Simulation summary

Q: What does r2SCAN give for PbBeZn2Se4 (P3m1)?
A: The directional harmonic mean hole mass ⟨1/mh*⟩⁻¹ is 0.446 m_0.